Simulation summary

Within r2SCAN+U, Au<sub>2</sub>NiGeO<sub>4</sub> in P2/m is found to have an absolute value of the spin moment μ<sub>S</sub> at the Ni site (SOC included) of 1.68 μB.

Within r2SCAN+U, CrFrF<sub>6</sub> in C2/m is found to have an absolute value of the spin moment μ<sub>S</sub> at the Cr site (SOC included) of 0.87 μB and a total spin magnetic moment with spin-orbit coupling of 1.00 μB per formula unit.